When the hcp Ru(0001) / ~10 Å melt-quenched Ta2ON / hcp Ru(0001) junction (3 small samples computed, value for the lowest in energy, bottom layer written first and top layer last, close-packed atomic rows parallel) is calculated with DFT-r2SCAN (remark: a learned potential made the glass), the bottom Ru net Bader charge per unit interface area is -5.4 e/nm², the Bader charge transfer per unit area, Ta2ON (positive when the Ta2ON donates electrons) is 10.2 e/nm² and the net charge per unit area of the top Ru from Bader analysis is -4.9 e/nm².